Co at the Hf position in baddeleyite-type hafnium oxide (charge +2, spin 3/2, about C1 symmetry, nucleus: O with 1 Co at 1.93 Å and 3 Hf at 2.22 to 2.67 Å, 1.93 Å from the atom with the most spin) was studied in hybrid DFT (HSE06) (remark: a lower, rearranged state exists; the ground state is unsure), where its net p spin on the atom (in its PAW sphere) equals 0.105 electrons.
Within hybrid DFT (HSE06), the C-Mg pair (C<sub>Si</sub>–Mg<sub>Si</sub>) in quartz (silica) [#154] (charge -1, spin 1/2, about C1 symmetry, nucleus: O with 2 Si at 1.61 to 1.62 Å, 2.52 Å from the atom with the most spin) is found to have a net p spin on the atom (in its PAW sphere) of 0.038 electrons.
A N-on-Si antisite in beta-silicon nitride [#176] (charge 0, spin 1/2, about C1 symmetry, nucleus: N with 3 N at 1.41 to 1.44 Å, part of the defect and with the most spin) was studied in hybrid DFT (HSE06), where its net p spin on the atom (in its PAW sphere) equals 0.356 electrons.
C on Al's site next to a vacancy of Al in α-Al2O3 [R-3c] (charge +1, spin 3/2, about C1 symmetry, nucleus: O with 3 Al at 1.87 to 1.94 Å, 5.13 Å from the atom with the most spin, mean of 2 alike) was studied in hybrid DFT (HSE06) (remark: a state with opposed spins is lower; the ground state is unsure), where its net p spin on the atom (in its PAW sphere) equals 0.637 electrons.
Within hybrid DFT (HSE06), As at the O position in monoclinic zirconia [#14] (charge 0, spin 1/2, on the O site with 3 Zr at a mean 2.09 Å, about C1 symmetry, nucleus: O with 4 Zr at 2.14 to 2.36 Å, 3.02 Å from the atom with the most spin) (remark: this charge is never the stable one) is found to have a net p spin on the atom (in its PAW sphere) of 0.015 electrons.
Within hybrid DFT (HSE06), the B-H pair (B<sub>Si</sub>–H<sub>i</sub>) in sinoite (disilicon dinitride oxide) (charge +1, spin 1/2, about C1 symmetry, nucleus: O with 2 Si at 1.61 to 1.64 Å, 2.77 Å from the atom with the most spin) is found to have a net p spin on the atom (in its PAW sphere) of 0.020 electrons.
The Si-O pair (Si<sub>Ga</sub>–O<sub>i</sub>) in monoclinic IGZO (InGaZnO<sub>4</sub>) [#10] (Ga and Zn ordered in rows, charge 0, spin 1/2, about C1 symmetry, nucleus: O with 1 Si at 1.70 Å and 1 Zn at 1.93 Å, part of the defect and with the most spin) was studied in hybrid DFT (HSE06) (remark: this charge is never the stable one), where its net p spin on the atom (in its PAW sphere) equals 0.451 electrons.